Simulation summary

ordered CuGeS0.5Se1.5 (Cmmm) (with the lattice vectors of Sn2Ge2SSe3) was studied in r2SCAN, where its average nearest-neighbor distance equals 2.558 Å and its mean bond length between the Cu site and its 6 nearest neighbours equals 2.844 Å. cesium orthovanadate (Cs3VO4) (Imm2) was studied in PBEsol, where its formation energy equals -2.20 eV atom⁻¹. HfZrTiRuN4 (P2/m) (ε_biax = +1.5% in the (001) plane) was studied in LDA, where its electronic density of states near the Fermi level (within about 0.2 eV) equals 0.726 states/eV per atom. the La-Sc-Ni compound La2ScNi9 (R-3m) was studied in SevenNet-0 (machine-learned potential), where its second-order elastic constant C44 equals 32.91 GPa, its VRH Poisson's ratio equals 0.363, its polycrystalline longitudinal sound velocity equals 4.689 km s⁻¹, its polycrystalline shear wave velocity equals 2.172 km s⁻¹ and its elastic-constant Debye temperature TD equals 298.2 K. tantalum niobium nitride (TaNb5N6) (Amm2) was studied in r2SCAN, where its formation energy equals -1.38 eV atom⁻¹. C11H17NSe3 (P1) was studied in rVV10, where its volume per atom equals 10.3 A^3/atom. Within PBEsol, PuSe (Pm-3m) is found to have a second-order elastic constant C12 of 56.58 GPa, a second-order elastic constant C44 of 46.74 GPa, a maximum spin magnetic moment on a single atom of 5.597 Bohr magnetons, a VRH Poisson's ratio of 0.274, a polycrystalline longitudinal sound velocity of 3.444 km s⁻¹ and a polycrystalline shear wave velocity of 1.921 km s⁻¹. scandium molybdenum oxide (Sc2MoO6) (I-42m) was studied in WC, where its softest optical mode frequency at q = 0 (negative if unstable) equals 99.90 cm^-1.